Computed values

According to r²SCAN+rVV10, (Li, Ti)-codoped AlN in the rocksalt structure (2.08% and 4.17% of cation sites, respectively) (fully relaxed Al45Ti2LiN48 supercell, one special quasi-random structure) has an effective CN of N of 6.0 and a mean N bond length of 2.022 Å.